Simulation summary

According to transition-state theory on rev-vdW-DF2//r2SCAN+rVV10, the reaction O-H* + O-BF2* → (O)2BF* + HF (later ligand exchange; following O-H* + BF3 → O-BF2* + HF; the grafted B is bonded to one O and one OH of the surface) on amorphous SiO2 with 4.1 OH per nm² (1.45 nm² cell) (remark: r2SCAN+rVV10 missed its lab check on barriers; one patch of a glass that a learned potential made) has a common logarithm of the barrier-crossing rate coefficient in s⁻¹ at 100 °C of 0.4, a common logarithm of the barrier-crossing rate coefficient in s⁻¹ at 200 °C of 2.9, a common logarithm of the barrier-crossing rate coefficient in s⁻¹ at 300 °C of 4.6 and a common logarithm of the barrier-crossing rate coefficient in s⁻¹ at 400 °C of 5.7.